Cd$_{3}$Zn$_{13}$O$_{16}$ (No. 25) | PBE0 | calculated bandgap 2.5 eV
NaMgAlAs$_{2}$ (No. 10) | r2SCAN | shear modulus G 27 GPa | Young's modulus 67 GPa